Computed values

ωB97M-V/SMD//B3LYP-D4 with no outer waters run on [Co(C6H5O)(H2O)5]⁺ dissolved in water, octahedral, quartet, ligand bound by 1 phenolic O; ligand, in any protonation state: phenolate finished: Wiberg bond order from Co to the ligand's phenolic O = 0.29, min. Co–O(aqua) Wiberg bond order (WBO) = 0.14, highest Wiberg bond index (WBI) between Co and a coordinated water molecule = 0.15
ωB97M-V/SMD//B3LYP-D4 with no outer waters run on Co(C6H4O2)(OH)(H2O)⁻ (aq), distorted tetrahedral, quartet, ligand bound by 2 phenolic O; ligand, in any protonation state: catecholate finished: Wiberg bond order from Co to the ligand's phenolic O = 0.27, Wiberg bond index (WBI) between Co and the hydroxo ligand = 0.37, Co–OH2 Wiberg bond index = 0.16